Computed values

HSE06 gives tetragonal Ti2PdSi2(100) in #127 (film thickness 6.2 Å) a vacuum work function of 3.8 eV.
HSE06 predicts that rhombohedral NbV2C2(11-20) in #166 (film thickness 6.0 Å) has a vacuum work function of 3.5 eV.
optB88-vdW gives tetragonal Ta8Pt(100) in #139 (film thickness 19.2 Å) a vacuum work function of 4.2 eV.
r²SCAN+rVV10 gives rhombohedral CaNiO3(11-20) in #167 (film thickness 8.0 Å) a vacuum work function of 6.5 eV.
r2SCAN predicts that the (10-10) surface of Ca3CuIn3Si2 in P-62m (18.7 Å film) has a vacuum work function of 3.1 eV.
HSE06 gives orthorhombic Sc5ZrRu6(001) in #71 (film thickness 20.2 Å) a vacuum work function of 4.0 eV.
LDA gives orthorhombic CoNi3(100) in #44 (film thickness 7.3 Å) a vacuum work function of 4.4 eV.
PBEsol predicts that the (110) surface of Ta4Nb2C5 in C2/m (9.0 Å film) has a vacuum work function of 3.7 eV.
HISS gives the (100) surface of Mg2Pd5Al in Pbam (13.5 Å film) a vacuum work function of 4.1 eV.
optB88-vdW predicts that tetragonal HfMoN(101) in #129 (film thickness 8.8 Å) has a vacuum work function of 4.6 eV.
PBEsol gives the (110) surface of Ir4Ni5 in I4/mmm (11.0 Å film) a vacuum work function of 5.3 eV.
PBEsol+SOC gives hexagonal UCuGa(10-10) in #194 (film thickness 15.8 Å) a vacuum work function of 4.6 eV.
PBEsol predicts that the (110) surface of Ta5Mo4 in I4/mmm (13.6 Å film) has a vacuum work function of 4.8 eV.
HSE06 gives tetragonal Pt4Pd3Sb(100) in #139 (film thickness 7.9 Å) a vacuum work function of 5.1 eV.
N12 gives the (11-20) surface of TaNbC2 in R3m (7.7 Å film) a vacuum work function of 3.6 eV.
rMS-RPBEl gives orthorhombic HfNb2B4(100) in #71 (film thickness 7.9 Å) a vacuum work function of 3.8 eV.
HSE06 predicts that the (100) surface of La3Cu2Sn2 in Immm (10.9 Å film) has a vacuum work function of 3.4 eV.
HSE06 gives tetragonal Nb4WSi3(101) in #140 (film thickness 9.0 Å) a vacuum work function of 4.1 eV.
LDA gives the (110) surface of Hf5CoZn4 in P4/mmm (9.1 Å film) a vacuum work function of 4.0 eV.
WC predicts that the (101) surface of InTe in I4/mcm (10.8 Å film) has a vacuum work function of 4.2 eV.
r²SCAN+SOC predicts that tetragonal SrIrSi(100) in #129 (film thickness 12.2 Å) has a vacuum work function of 3.1 eV.
HSE06 gives cubic Hf2CuGa(110) in #225 (film thickness 6.9 Å) a vacuum work function of 4.3 eV.
HSE06 predicts that orthorhombic ZnSn4(110) in #68 (film thickness 11.3 Å) has a vacuum work function of 4.2 eV.
LDA gives tetragonal Ni2AgSi(110) in #123 (film thickness 5.8 Å) a vacuum work function of 4.8 eV.